{"compound": "aqueous deprotonation reaction [In(C2H6O7P2)(H2O)4]⁺ → [In(C2H6O7P2)(OH)(H2O)3] + H⁺", "system": "ligand, in any protonation state: 1-hydroxyethane-1,1-diphosphonate", "method": "LC-ωPBE-D3(BJ)/SMD//B3LYP-D4 with no outer waters and a literature proton hydration energy", "remark": "the same calculation in ωB97M-V/SMD missed its lab check; the method's mean absolute error on like measurements is 4.1 log units", "negative base-10 logarithm of the acid dissociation constant at 25 °C": 3.7}
{"compound": "gallium zinc oxide (amorphous, 5 Ga per 1 Zn)", "system": "Ga atom (bonded to 4 O; 3.49 Å from the defect) at an O vacancy holding one H (charge +1; as H on metal; the missing O was bonded to 3 Ga; nearest metals Ga at 1.7 Å, Ga at 1.8 Å, Ga at 2.2 Å, Ga at 3.5 Å and Ga at 3.5 Å)", "method": "r2SCAN", "remark": "such values missed their lab check; a learned potential made the glass", "quadrupole interaction constant C_Q of the ⁷¹Ga nucleus [MHz]": -15.3, "ηQ": 0.58}
{"compound": "zinc-blende GaSb", "space_group": "#216", "system": "Cr at an interstitial site", "method": "r2SCAN+rVV10", "Q_Bader(Cr), q = +1 [e]": 0.72}
{"compound": "scission of surface-bound CH3OH into surface-bound CH3 and OH on Mo(110) predosed with Br to 6.2 atoms/nm²", "system": "surface cell area 1.12 nm²", "method": "rev-vdW-DF2", "remark": "this method missed its lab check on clean surfaces' barriers; a structure isn't fully relaxed", "reaction barrier measured from the adsorbed reactant [eV]": 1.45, "activation energy of the reverse reaction from the separately adsorbed products [eV]": 2.82, "transition-state level on the energy profile, with the gas-phase reactant as zero [eV]": 0.63, "change in transition-state energy from the clean surface, with both energies relative to the gas [eV]": 0.45}
{"compound": "4H-SiC", "system": "N at an interstitial site, 4H polytype, charge +1, C1 but nearly Cs symmetry, local vibrational mode: the 2nd highest of 3, mostly of atoms other than the defect's N", "method": "HSE06 at r2SCAN's lattice", "remark": "may lie within the host's longitudinal optical band", "harm. freq. [1/cm]": 997}
{"compound": "amorphous form of InGaZnO4", "system": "In atom (neighbours O at 2.01, 2.03, 2.17, 2.18 and 2.48 Å; nearest metal Ga at 3.03 Å), quenched sample no. 4, free of defects", "method": "r2SCAN", "remark": "not checked against measurements; a learned potential made the glass", "initial-state indium 1s core-electron binding energy minus its mean value in the film without defects [eV]": -0.07}
{"compound": "HCOOH adsorbed on Rh(211)", "method": "rev-vdW-DF2", "ΔE_ZPE upon adsorption [eV]": 0.01, "sum of net atomic Bader charges over the adsorbate [e]": -0.01, "work function change upon adsorption at one adsorbate per 1.07 nm² [eV]": -0.57, "upper end of the adsorbate's harmonic vibrational spectrum [1/cm]": 3014}
{"compound": "two-atom system of uncharged Si and Se in free space", "system": "lowest electronic state found, head-on collision, vs. center-of-mass energy", "method": "scalar-relativistic r2SCAN", "remark": "not checked against measurements", "closest-approach distance at 1000 eV [Å]": 0.4942, "closest-approach distance at 3000 eV [Å]": 0.3249}
{"compound": "N-doped m-ZrO2 (P21/c), 3.12% of anion sites substituted, with 1.56% compensating O vacancies", "system": "fully relaxed Zr32O61N2 supercell", "method": "LDA", "remark": "not checked against measurements", "average high-frequency dielectric constant ε∞": 5.38}
{"compound": "Σ3 CSL asymmetric tilt boundary in bcc Ta (GB planes (11-1) and (-1-15), rotation axis [1-10])", "method": "PBEsol + SOC + Landauer transport", "remark": "the same calculation in r2SCAN missed its lab check", "area-specific resistance [fΩ m²]": 0.470, "average reflection probability R for electrons incident from the (11-1) grain [%]": 44.7, "average reflection probability R for electrons incident from the (-1-15) grain [%]": 46.3, "area-normalized Landauer conductance [×10¹⁵ S/m²]": 0.9685}
{"compound": "gas-phase abstraction Cu(iPr-amd) + CH3 → Cu(CH3CH(CH3)NC(CH3)NC(CH3)CH3) + CH4", "system": "iPr-amd: N,N'-diisopropylacetamidinate", "method": "PBE0-D3(BJ)//ωB97X-D3(BJ)", "remark": "the same calculation in ωB97M-V missed its lab check on activation energies", "activation enthalpy at 298 K relative to the separated reactants on the doublet surface [kJ/mol]": -57.4}
{"compound": "Zn and Ti co-doped wurtzite AlN (25% and 25% of cation sites, respectively)", "system": "unstressed single-domain crystal, disorder represented by a single Al24Zn12Ti12N48 quasirandom cell", "method": "HSE06", "remark": "not checked against measurements", "piezoelectric coefficient e33 [C/m2]": 1.52, "piezoelectric coefficient e31 [C/m2]": -0.44, "piezoelectric coefficient e15 [C/m2]": -0.18, "e31,eff of a substrate-clamped thin film [C/m2]": -1.15}
{"compound": "the gas-phase reaction GeMe3(tBu) → GeHMe3 + Me2C=CH2", "method": "ωB97M-V//PBE0-D3(BJ)", "remark": "not checked against measurements", "one-step enthalpy of the transition state relative to the reactants at 298 K [kJ/mol]": 400.3, "Gibbs free energy of activation at 298 K and 1 bar (one step) [kJ/mol]": 396, "Gibbs free energy of activation at 500 K and 1 bar (one step) [kJ/mol]": 394, "Gibbs free energy of activation at 700 K and 1 bar (one step) [kJ/mol]": 393}
{"compound": "an S vacancy near the interface of amorphous HfO2 on monolayer WS2", "system": "1.5 Å into the monolayer WS2 from interface 2, at a site bonded to 3 W", "method": "HISS", "remark": "one site in one model; shallow levels aren't counted", "most stable charge state for EF at the valence band maximum of monolayer WS2 [e]": 0.00, "most stable charge state for EF at the CBM of single-layer WS2 [e]": -1}
{"compound": "amorphous In-Zn oxide (In:Zn = 1:1)", "system": "O vacancy (charge +1; the missing O was bonded to 4 In; nearest metals In at 1.9 Å, In at 2.2 Å, In at 2.7 Å, In at 2.7 Å and Zn at 3.1 Å)", "method": "HSE06", "remark": "not checked against measurements; a learned potential made the glass; it may ionize in a larger cell", "excess energy over the mean of the next higher and next lower charge states (positive means never the ground state) [eV]": 0.26}
{"compound": "gaseous Se(OMe)", "system": "name: methoxoselenium", "method": "ωB97X-D3(BJ)", "charge on the Se atom from Hirshfeld population analysis (HPA) [e]": 0.06, "Hirshfeld charge on the methoxy ligand [e]": -0.06, "Hirshfeld spin population on the Se atom": 0.81, "Hirshfeld spin population on the methoxo ligand": 0.19}